Simulation summary

hcp Mg (space group P63/mmc), at 2 GPa / RPBE / ρ_0λ within the basal plane 10.44 10⁻¹⁶ Ω m² / out-of-plane (c-axis) ρλ product 9.345 10⁻¹⁶ Ω m²
rock-salt LaS (space group Fm-3m), +2% biaxial strain in the (001) plane / r2SCAN meta-GGA / ρ_0λ within the basal plane 12.11 10⁻¹⁶ Ω m² / out-of-plane (c-axis) ρλ product 10.92 10⁻¹⁶ Ω m² / E(ε) − E(0) 13.23 meV atom⁻¹ / ⟨σ_∥⟩ (tension positive) 3.901 GPa
Al (space group Fm-3m), +0.75% biaxial strain in the (001) plane / PBE+D4 / ρ_0λ within the basal plane 4.942 10⁻¹⁶ Ω m² / out-of-plane (c-axis) ρλ product 5.119 10⁻¹⁶ Ω m²
fcc Ir (space group Fm-3m, #225), +3.6% strain applied along the [001] axis / DFT (PBEsol) / ρ_0λ within the basal plane 3.850 10⁻¹⁶ Ω m² / out-of-plane (c-axis) ρλ product 3.487 10⁻¹⁶ Ω m² / E(ε) − E(0) 27.83 meV atom⁻¹ / uniaxial stress (+ tensile, − compressive) 17.23 GPa